Simulation summary

formula & symmetry & method & average volume per atom [Å³/atom] \\
\hline
Nb4Mn & I4/m & PET-OMat-S (machine-learned potential) & 16.9 \\
MgCuZn2Se4 & I-42m & r²SCAN+SOC & 23.0 \\